We ran PBEsol on the band of the antisymmetric Ga-C stretch of CH3 bonded to Ga (2 modes per cell) at the reacting site after the step Hf-O-H* + GaMe3 → Hf-O-GaMe2* + CH4 (earlier: HfCl4 binds at O-H and loses Cl as HCl, then H2O replaces the grafted group's Cl with OH, releasing HCl (three times)) on SiO2(101) (α-cristobalite, 4.9 single silanols/nm²) (cell area 1.6 nm²) (remark: not checked against measurements; the product may have lower forms; less sure, as it couples to atoms that were held; rough, from few k-points) and found that its per-cell infrared absorption intensity summed over x and y in the surface plane is 180 km/mol. When the band of the antisymmetric N-H stretch of hydrogen-bonded NH2 bonded to Hf and Si (one mode per cell) at the reacting site before the step N-H* + N-HfCl3* → (N)2HfCl2* + HCl (earlier: HfCl4 binds at N-H and loses Cl as HCl) on (0001)-oriented β-Si3N4 with 6.0 NH2 and 6.0 NH surface species per nm² (cell area 1.5 nm²) is calculated with rev-vdW-DF2 (remark: not checked against measurements), the IR intensity per cell with the field normal to the surface is 24 km/mol. We ran PBEsol on the band of the Si-H stretch of SiH bonded to three Si (one mode per cell) at the reacting site before the step Cl* + H* → HCl(g) (at two top atoms that face each other across a trough (Ge-Cl and Ge-H)) on H-terminated Si(110) (apart from the reaction site) (cell area 1.3 nm²) (remark: not checked against measurements) and found that its IR intensity per cell with the field normal to the surface is 3.8 km/mol. We ran r²SCAN+rVV10 on the band of the up-and-down vibration of H bonded to three Ru (one mode per cell) at the reacting site after the step Pt(MeCp)Me3 → C9H15Pt* + H* (Pt(MeCp)Me3 dissociates at a C-H bond of the ring's methyl) on bare Ru(0001) (1.0 nm² cell) (remark: not checked against measurements; the product may have lower forms) and found that its IR intensity per cell with the field normal to the surface is 0.2 km/mol. When the band of the bend of GeH bonded to three Ge (2 modes per cell) beside the reacting site before the step GeH4(g) → GeH3* + H* (at two bonded surface atoms (bare Ge and bare Ge)) on H-terminated Ge(110) (apart from the reaction site) (cell area 1.4 nm²) is calculated with r²SCAN+rVV10 (remark: not checked against measurements), the IR intensity per cell with the field normal to the surface is 1.5 km/mol. When the band of the Al-O stretch of OH bonded to Al (mixed with the bend of OH bonded to Al; motion of the slab's own bonds; 4 modes per cell) at the reacting site before the step O-H* + HfCl4 → O-HfCl3* + HCl on AlN(10-10), with one OH on each top Al and one H on each top N (0.9 nm² cell) is calculated with HSE06-D3(BJ) (remark: not checked against measurements; this method's intensities are noisy here, and weak ones by twofold or more), the IR intensity per cell with the field normal to the surface is 250 km/mol. We ran rev-vdW-DF2 on the band of the O-H stretch of OH bonded to two Al (the lower in wavenumber of 2 such; 2 modes per cell) at the reacting site before the step O-H* + HfBr4 → O-HfBr3* + HBr on hydroxyl-terminated α-Al2O3(0001) (15.3 μ-OH/nm²) (cell area 1.4 nm²) (remark: not checked against measurements) and found that its IR intensity per cell with the field normal to the surface is 13 km/mol. We ran r²SCAN+rVV10 on the band of the antisymmetric C-H stretch of CH3 bonded to Al and Ir (the lower in wavenumber of 2 such; one mode per cell) at the reacting site before the step Cl* + AlMe2* → AlMe2Cl (earlier: AlMe2Cl monomer dissociates at its bond to Cl) on bare Ir(111) (1.0 nm² cell) (remark: not checked against measurements) and found that its IR intensity per cell with the field normal to the surface is 0.0 km/mol. When the band of the Hf-O stretch of OH bonded to two Hf (one mode per cell) at the reacting site after the step O-H* + MoOCl4 → O-MoOCl3* + HCl on hydroxylated monoclinic HfO2(-111), with 2.3 terminal OH and 2.3 bridging OH per nm² (1.3 nm² cell) is calculated with PBEsol (remark: not checked against measurements; other bonds also changed, which the equation doesn't show; the product may have lower forms; less sure, as it couples to atoms that were held; rough, from few k-points), the per-cell infrared absorption intensity summed over x and y in the surface plane is 110 km/mol. When the band of the rock of CH3 bonded to C (the 2nd highest in wavenumber of 3 such; 2 modes per cell) at the reacting site before the step O-H* + O-SiH2(NHtBu)* → (O)2SiH2* + tBuNH2 (earlier: SiH2(NHtBu)2 binds at O-H and loses NHtBu as tBuNH2) on a-InGaZnO4 with 6.9 surface OH sites per nm² (cell area 1.2 nm²) is calculated with PBEsol (remark: not checked against measurements; one small patch, and a learned potential made the glass; rough, from few k-points), the per-cell infrared absorption intensity summed over x and y in the surface plane is 24 km/mol. We ran PBEsol on the band of the wag of H bonded to B and Si (mixed with the motion of the slab's own bonds; twist of BH2 bonded to two Si; one mode per cell) at the reacting site after the step B2H6(g) → BH3* + BH3(g) (at the two atoms of one dimer (bare Si and bare Si)) on Si0.25Ge0.75(001)(2×1) with chemisorbed H on all spectator sites (cell area 2.5 nm²) (remark: not checked against measurements; the product may have lower forms; rough, from few k-points) and found that its per-cell infrared absorption intensity summed over x and y in the surface plane is 130 km/mol. When the band of the in-plane vibration of H bonded to three Mo (mixed with the up-and-down vibration of H bonded to three Mo; the 3rd highest in wavenumber of 3 such; one mode per cell) at the reacting site after the step SiH2* → SiH* + H* (earlier: SiH4 dissociates at its bond to H, then the fragment gives H to the face) on clean (110) surface of molybdenum (cell area 1.1 nm²) is calculated with r²SCAN+rVV10 (remark: not checked against measurements; the product may have lower forms), the IR intensity per cell with the field normal to the surface is 0.4 km/mol.